First-principles data

At the the study of adsorption in HSE06+D4 (starting from r²SCAN's structures) level, the Nb3Al2C2 (0001) surface (P63/mmc, No. 194) shows a H* adsorption energy ΔE_ads (hybrid DFT, HSE06+D4) of -0.48 eV.
At the the study of adsorption in HSE06+D4 (starting from r²SCAN+rVV10's structures) level, the ZnIn2SiP4 (100) surface (I-4, No. 82) shows a H* adsorption energy ΔE_ads (hybrid DFT, HSE06+D4) of -0.49 eV.
At the the study of adsorption in HSE06+D4 (starting from r²SCAN's structures) level, the (110) surface of Rb3VSe4 (I-43m) (slab: large) shows a H* adsorption energy ΔE_ads (hybrid DFT, HSE06+D4) of 0.16 eV.
According to the study of adsorption in HSE06+D4 (starting from r²SCAN's structures), the CaCu3Al2 (110) surface (Cmmm, No. 65) has a H* adsorption energy ΔE_ads (hybrid DFT, HSE06+D4) of -0.28 eV, a N* adsorption energy ΔE_ads (hybrid DFT, HSE06+D4) of -0.96 eV and a ΔE_H* − ΔE_N* at the HSE06-D4 level of 0.67 eV.
According to the study of adsorption in HSE06+D4 (starting from r²SCAN's structures), the KMnS2 (010) surface (C2/c, No. 15) (slab: large) has a H* adsorption energy ΔE_ads (hybrid DFT, HSE06+D4) of -0.29 eV.
According to the study of adsorption in HSE06+D4 (starting from r²SCAN's structures), the Cu2NiTe2 (001) surface (P21/m, No. 11) has a H* adsorption energy ΔE_ads (hybrid DFT, HSE06+D4) of 0.13 eV, a CO adsorption energy (HSE06+D4) of -0.61 eV and a difference in adsorption energies (H minus CO) at the HSE06-D4 level of 0.74 eV.
According to the study of adsorption in HSE06+D4 (starting from r²SCAN+rVV10's structures), the Cs2VSbSeS4 (011) surface (Pnma, No. 62) (slab: large) has a H* adsorption energy ΔE_ads (hybrid DFT, HSE06+D4) of -0.12 eV.
According to the study of adsorption in HSE06+D4 (starting from r²SCAN+rVV10's structures), the Cs6InAs3 (10-1) surface (P21/m, No. 11) (remark: at this coverage) has a H* adsorption energy ΔE_ads (hybrid DFT, HSE06+D4) of 0.02 eV.
At the the study of adsorption in HSE06+D4 (starting from r²SCAN+rVV10's structures) level, the CsRb2VSe3S (001) surface (Pnma, No. 62) (slab: large) shows a H* adsorption energy ΔE_ads (hybrid DFT, HSE06+D4) of -0.13 eV.
According to the study of adsorption in HSE06+D4 (starting from r²SCAN's structures), the (001) surface of NbN (P4/nmm) has a H* adsorption energy ΔE_ads (hybrid DFT, HSE06+D4) of -0.17 eV.
According to the study of adsorption in HSE06+D4 (starting from r²SCAN's structures), the IrCu (0001) surface (P-3m1, No. 164) (remark: on one of two sides that nearly tie) has a H* adsorption energy ΔE_ads (hybrid DFT, HSE06+D4) of -0.28 eV, a CO adsorption energy (HSE06+D4) of -0.89 eV and a difference in adsorption energies (H minus CO) at the HSE06-D4 level of 0.60 eV.
According to the study of adsorption in HSE06+D4 (starting from r²SCAN's structures), the D0a Cu3Al (001) surface has a H* adsorption energy ΔE_ads (hybrid DFT, HSE06+D4) of -0.42 eV, a CO adsorption energy (HSE06+D4) of -0.81 eV and a difference in adsorption energies (H minus CO) at the HSE06-D4 level of 0.39 eV.
According to the study of adsorption in HSE06+D4 (starting from r²SCAN+rVV10's structures), the Cs3VSe4 (010) surface (Pnma, No. 62) (slab: large) has a H* adsorption energy ΔE_ads (hybrid DFT, HSE06+D4) of 0.13 eV.
According to the study of adsorption in HSE06+D4 (starting from r²SCAN's structures), the Sc3Pt7Si4 (112) surface (C2/m, No. 12) has a H* adsorption energy ΔE_ads (hybrid DFT, HSE06+D4) of -0.59 eV, a S* adsorption energy ΔE_ads (hybrid DFT, HSE06+D4) of -1.93 eV and a ΔE_H* − ΔE_S* at the HSE06-D4 level of 1.34 eV.
At the the study of adsorption in HSE06+D4 (starting from r²SCAN's structures) level, the Ni2Sn5 (110) surface (I4/m, No. 87) shows a H* adsorption energy ΔE_ads (hybrid DFT, HSE06+D4) of 0.08 eV.
According to the study of adsorption in HSE06+D4 (starting from r²SCAN's structures), the (11-20) surface of Ca4RuO6 (R-3c) (slab: large) has a H* adsorption energy ΔE_ads (hybrid DFT, HSE06+D4) of -0.77 eV.